Calculated properties

[r2SCAN+U] CaxSr1−xV4O9 (x = 0.75) [P4/n], random solid solution: alloy formation energy relative to the end members = 1.6 meV/atom, regular-solution coefficient of the mixing energy = 0.119 eV per shared site, net spin magnetization = 0.00 μ_B/atom, volumetric mass density = 3.79 g/cc, unit-cell volume increase over the Vegard value = -0.5 %
[DFT-r2SCAN] Ca2RuSbO7 [Fd-3m], random solid solution: alloy formation energy relative to the end members = 10.4 meV/atom, regular-solution coefficient of the mixing energy = 0.228 eV per shared site, net spin magnetization = 0.00 μ_B/atom, volumetric mass density = 5.08 g/cc, unit-cell volume increase over the Vegard value = 0.2 %
[DFT-r2SCAN] ScxCa1−xS (x = 0.5) [Fm-3m], random solid solution: alloy formation energy relative to the end members = 51.8 meV/atom, regular-solution coefficient of the mixing energy = 0.414 eV per shared site, volumetric mass density = 3.09 g/cc, unit-cell volume increase over the Vegard value = -1.0 %
[r2SCAN+rVV10] Pb0.486Ba0.514Se [Fm-3m], random alloy: alloy formation energy relative to the end members = 18.3 meV/atom, regular-solution coefficient of the mixing energy = 0.147 eV per shared site, volumetric mass density = 6.37 g/cc, unit-cell volume increase over the Vegard value = 0.4 %
[DFT-r2SCAN] AlxPd1−xF3 (x = 0.75) [R-3c], random solid solution: alloy formation energy relative to the end members = 39.1 meV/atom, regular-solution coefficient of the mixing energy = 0.834 eV per shared site, net spin magnetization = 0.06 μ_B/atom, volumetric mass density = 3.88 g/cc, unit-cell volume increase over the Vegard value = -1.4 %
[r2SCAN+U] Ni(TaxSb1−x)2O6 (x = 0.25) [P4_2/mnm], random solid solution: alloy formation energy relative to the end members = 5.1 meV/atom, regular-solution coefficient of the mixing energy = 0.122 eV per shared site, net spin magnetization = 0.00 μ_B/atom, volumetric mass density = 7.02 g/cc, unit-cell volume increase over the Vegard value = 0.2 %
[r2SCAN+U] CoxZn1−xPtF6 (x = 0.25) [R-3], random solid solution: alloy formation energy relative to the end members = 0.1 meV/atom, regular-solution coefficient of the mixing energy = 0.003 eV per shared site, net spin magnetization = 0.09 μ_B/atom, volumetric mass density = 6.29 g/cc, unit-cell volume increase over the Vegard value = 0.1 %
[r2SCAN+rVV10] PbxZn1−xTe (x = 0.867) [Fm-3m], random solid solution: alloy formation energy relative to the end members = 11.6 meV/atom, regular-solution coefficient of the mixing energy = 0.201 eV per shared site, volumetric mass density = 7.86 g/cc, unit-cell volume increase over the Vegard value = 2.6 %
[r2SCAN+rVV10] Nb3TeSe3 [P6_3/m], random solid solution: alloy formation energy relative to the end members = 18.3 meV/atom, regular-solution coefficient of the mixing energy = 0.171 eV per shared site, volumetric mass density = 6.69 g/cc, unit-cell volume increase over the Vegard value = 0.3 %
[r2SCAN+rVV10] Cu2HgSnTe3S [I-42m], random solid solution: alloy formation energy relative to the end members = 22.1 meV/atom, regular-solution coefficient of the mixing energy = 0.236 eV per shared site, volumetric mass density = 6.54 g/cc, unit-cell volume increase over the Vegard value = -0.1 %
[DFT-r2SCAN] GdAlxGa1−xO3 (x = 0.375) [Pnma], random solid solution: alloy formation energy relative to the end members = 5.9 meV/atom, regular-solution coefficient of the mixing energy = 0.126 eV per shared site, net spin magnetization = 0.00 μ_B/atom, volumetric mass density = 7.88 g/cc, unit-cell volume increase over the Vegard value = 0.2 %
[r2SCAN+U] LuNixMn1−xO3 (x = 0.25) [P2_1/c], random solid solution: alloy formation energy relative to the end members = -32.5 meV/atom, regular-solution coefficient of the mixing energy = -0.867 eV per shared site, net spin magnetization = 0.65 μ_B/atom, volumetric mass density = 8.61 g/cc, unit-cell volume increase over the Vegard value = -0.7 %